According to B3LYP-D4/C-PCM, the intermediate in the aqueous cleavage of the Ge-O bond of Ge(OH)3-OGe(OH)3 (a cluster model of GeO2) by F⁻ (2 further explicit waters, etchant at 1 mol/L, associative path; at this point: adduct) has a Ge–O(leaving group) distance of 1.887 Å, an interatomic distance between Ge and F in the new bond of 1.872 Å and an angle of the new bond relative to the bond to the leaving group of 179 °.